{"formula": "TiN(111)/Hf0.5Zr0.5O2 (orthorhombic)/TiN(111) + 5.6 O/nm²", "case": "Ti atom (bonded to 3 N at 2.07 to 2.13 Å and 2 O at 2.13 to 2.20 Å; 2.1 Å from the defect's centre; in the electrode's outer plane that the polarization points towards) at an O vacancy (1.5 Å outside the electrode's outer plane that the polarization points towards) in a stack", "xc": "LAK ΔSCF on r2SCAN geometries", "remark": "atoms' shifts narrowly missed their lab check; one small model of the interface; the oxide has a head-to-head domain wall; includes a wider rearrangement of the stack; atoms move off their sites", "core-level Ti 2p binding-energy shift (relative to the same atom without the defect) [eV]": -0.25}